First-principles data

crystal & symmetry & case & theory & result \\
\hline
Al4N3P & #215 & - & PET-OMat-S (machine-learned potential) & volume 12.9 Å³/atom \\
PdS6Ta2 & #12 & neutral vacant tantalum site (Vac_{Ta}), 27-atom supercell & PBE+D3(BJ) & density of states within about 0.4 eV of the Fermi level 0.223 states/eV per atom \\